ZrO$_{2}$ in the monoclinic P21/c phase, Al substituting on 12.5% of cation sites and F on 6.25% of anion sites, stress-free, one quasi-random Zr28Al4O60F4 cell by DFT-r2SCAN (remark: not checked against measurements) => average ion-clamped dielectric constant ε$_{∞}$ 4.54
t-phase HfO$_{2}$ (P42/nmc) with 3.12% Ni (cation-site basis) and 1.56% compensating O vacancies (O-site basis), stress-free, one quasi-random Hf31NiO63 cell by DFT-r2SCAN (remark: not checked against measurements; the tetragonal cell is distorted, and is tetragonal only on average; the cell is held, and may deform if free) => average ion-clamped dielectric constant ε$_{∞}$ 4.71
t-phase Hf$_{0.5}$Zr$_{0.5}$O$_{2}$ (P42/nmc) with 6.25% Y (cation-site basis) and 1.56% compensating O vacancies (O-site basis), stress-free, one quasi-random Hf15Zr15Y2O63 cell by DFT (LDA) (remark: not checked against measurements) => average ion-clamped dielectric constant ε$_{∞}$ 5.34
polar orthorhombic (Pca21) Hf0.5Zr0.5O2 with La on 6.25% of the cation sites, Si on 3.12% of the cation sites and compensating vacancies on 1.56% of the O sites, stress-free, one quasi-random Zr15Hf14La2SiO63 cell by r²SCAN+rVV10 (remark: not checked against measurements) => average ion-clamped dielectric constant ε$_{∞}$ 4.78
tetragonal P42/nmc ZrO$_{2}$, clamped to the polar phase's (101) plane at +1% biaxial strain, in its own lowest orientation by DFT-r2SCAN (remark: not checked against measurements) => average ion-clamped dielectric constant ε$_{∞}$ 5.06
titanium-doped tetragonal-phase ZrO$_{2}$ (P42/nmc), doping level 6.25% of cation sites, clamped to the polar phase's (111) plane at +3% biaxial strain, in its own lowest orientation, one quasi-random Zr30Ti2O64 cell by r²SCAN+rVV10 (remark: not checked against measurements; the tetragonal cell is distorted, and is tetragonal only on average) => average ion-clamped dielectric constant ε$_{∞}$ 5.08
t-phase Hf$_{0.5}$Zr$_{0.5}$O$_{2}$ (P42/nmc) with 6.25% Sc (cation-site basis) and 1.56% compensating O vacancies (O-site basis), clamped to the polar phase's (111) plane at -2% biaxial strain, in its own lowest orientation, one quasi-random Hf15Zr15Sc2O63 cell by DFT (LDA) (remark: not checked against measurements) => average ion-clamped dielectric constant ε$_{∞}$ 5.36
t-phase Hf$_{0.5}$Zr$_{0.5}$O$_{2}$ (P42/nmc) with 6.25% Y (cation-site basis) and 1.56% compensating O vacancies (O-site basis), clamped to the polar phase's (001) plane at 0% biaxial strain, in its own lowest orientation, one quasi-random Hf15Zr15Y2O63 cell by DFT (LDA) (remark: not checked against measurements; the tetragonal cell is distorted, and is tetragonal only on average) => average ion-clamped dielectric constant ε$_{∞}$ 5.26
t-phase HfO$_{2}$ (P42/nmc) with 12.5% Y (cation-site basis) and 3.12% compensating O vacancies (O-site basis), clamped to the polar phase's (111) plane at 0% biaxial strain, in its own lowest orientation, one quasi-random Hf28Y4O62 cell by r²SCAN+rVV10 (remark: not checked against measurements; the tetragonal cell is distorted, and is tetragonal only on average) => average ion-clamped dielectric constant ε$_{∞}$ 4.63
Eu-doped monoclinic HfO$_{2}$ (P21/c) with Eu on 6.25% of cation sites and charge-compensating vacancies on 1.56% of O sites, stress-free, one quasi-random Hf30Eu2O63 cell by DFT (LDA) (remark: not checked against measurements) => average ion-clamped dielectric constant ε$_{∞}$ 4.91
Bi-doped polar orthorhombic HfO$_{2}$ (Pca2₁) with Bi on 12.5% of cation sites and charge-compensating vacancies on 3.12% of O sites, stress-free, one quasi-random Hf28Bi4O62 cell by r²SCAN+rVV10 (remark: not checked against measurements) => average ion-clamped dielectric constant ε$_{∞}$ 4.92
tetragonal (P42/nmc) ZrO2 with La on 12.5% of the cation sites and F on 6.25% of the anion sites, stress-free, one quasi-random Zr28La4O60F4 cell by DFT-PBEsol (remark: not checked against measurements; the tetragonal cell is distorted, and is tetragonal only on average) => average ion-clamped dielectric constant ε$_{∞}$ 5.32